First-principles data

We ran DFT-r2SCAN on Ni4IrCu (C2/m) and found that its field gradient Vzz (Ir) is -1.83 ×10²¹ V/m², its field gradient's asymmetry (Ir) is 0.67, its quadrupole coupling size (Ir) is 36.2 MHz, its highest NQR line (Ir) is 19.4 MHz and its field gradient's asymmetry (Cu) is 0.06.
We ran HSE06 + spin-orbit coupling on holes in CaIrIn4 (Pmma) and found that its Seebeck coefficient at 600 K (doping 1e+18 per cm³) is 3 μV/K, its Seebeck coefficient at 600 K (doping 1e+19 per cm³) is 3 μV/K, its Seebeck coefficient at 600 K (doping 1e+20 per cm³) is 2 μV/K and its Seebeck coefficient at 600 K (doping 1e+21 per cm³) is -1 μV/K.
We ran r²SCAN + spin-orbit coupling on CuPd2Ni3 (C2/m) and found that its orbital moments (spins along [1 0 −0.11], Cu) is 0.004 μB and its orbital moments (spins along b, Cu) is 0.004 μB.
When electron carriers in δ-GaSe is calculated with r²SCAN + spin-orbit coupling, the highest power factor over relaxation time (300 K) is 18 ×10¹⁰ W/(m K² s), the highest power factor over relaxation time (600 K) is 53 ×10¹⁰ W/(m K² s) and the highest power factor over relaxation time (900 K) is 92 ×10¹⁰ W/(m K² s).
When Ru2Ag2O7 (Fd-3m) is calculated with DFT-r2SCAN, the Curie Weiss temperature is -45 K.
When Bi3Ba5 (P6_3/mcm) is calculated with r²SCAN+rVV10, the net moment is 0.00 μB per atom.
When Ga3SiCN3 (Pm) is calculated with DFT-r2SCAN, the rms displacement along one axis at 0 K (Ga) is 0.035 Å, the rms displacement along one axis at 0 K (Si) is 0.039 Å, the rms displacement along one axis at 0 K (C) is 0.048 Å and the rms displacement along one axis at 0 K (N) is 0.048 Å.
We ran DFT-r2SCAN on MoSnO4 (I4_1md) and found that its rms displacement at 298 K (Sn, c) is 0.049 Å, its rms displacement at 298 K (Sn, perpendicular to c) is 0.056 Å, its rms displacement at 298 K (Mo, c) is 0.048 Å, its rms displacement at 298 K (Mo, perpendicular to c) is 0.055 Å, its rms displacement at 298 K (O, c) is 0.064 Å and its rms displacement at 298 K (O, perpendicular to c) is 0.075 Å.
When Au-197 Mossbauer data on Au4CuPd4 (I4/mmm) is calculated with DFT-r2SCAN, the quadrupole splitting (Au) is -0.52 mm/s, the field gradient Vzz (Au) is -4.91 ×10²¹ V/m² and the field gradient's asymmetry (Au) is 0.10.
When ZnRhMg6Ba2 (R-3m) is calculated with DFT-r2SCAN, the quadrupole coupling size (Mg) is 11.8 MHz, the highest NQR line (Mg) is 3.52 MHz, the field gradient Vzz (Rh) is -5.96 ×10²¹ V/m², the field gradient's asymmetry (Rh) is 0.00, the field gradient Vzz (Zn) is 0.97 ×10²¹ V/m² and the field gradient's asymmetry (Zn) is 0.00.
When Al2Pt4Ni3 (C2/m) is calculated with r²SCAN + spin-orbit coupling, the magnetic anisotropy constant is 1.75 MJ/m³ and the magnetic anisotropy energy is 0.44 meV per magnetic atom.
We ran DFT-r2SCAN on Pt8Co2V (C2/m) and found that its field gradient Vzz (V) is -0.69 ×10²¹ V/m², its field gradient's asymmetry (V) is 0.98 and its field gradient Vzz (Co) is -1.85 ×10²¹ V/m².
We ran DFT-r2SCAN on CaYAg (I4mm) and found that its plasma frequency is 3.14 eV, its rms Fermi velocity is 3.98 ×10⁵ m/s, its resistivity times mean free path is 21.6 ×10⁻¹⁶ Ω m², its lowest plasma frequency is 2.71 eV, its highest plasma frequency is 3.33 eV and its resistivity times mean free path along best axis is 19.7 ×10⁻¹⁶ Ω m².
We ran r²SCAN + spin-orbit coupling on electrons in IrGa2 (Cmcm) (remark: The undoped crystal's own electrons and holes change the coefficient by 10 μV/K or more up to 10²¹ per cm³ at 300 K, up to 10²¹ at 600 K and up to 10²¹ at 900 K, and the second set's often at heavier doping and lower temperature too. Those values, of which some even have their sign reversed, hang on the overlap, and on giving electrons and holes the same relaxation time. HSE06 gives these bands no gap) and found that its Seebeck coefficient at 600 K (doping 1e+20 per cm³) is 2 μV/K and its Seebeck coefficient at 600 K (doping 1e+21 per cm³) is 5 μV/K.
We ran r²SCAN + spin-orbit coupling on C18H34MnN4O14 (P-1) and found that its magnetic anisotropy constant is 0.0029 MJ/m³ and its magnetic anisotropy energy is 0.012 meV per magnetic atom.
When Au-197 Mossbauer data on GaAuBa2P (P2_1/m) is calculated with r²SCAN+rVV10, the quadrupole splitting (Au) is 5.05 mm/s, the field gradient Vzz (Au) is 43.2 ×10²¹ V/m² and the field gradient's asymmetry (Au) is 0.80.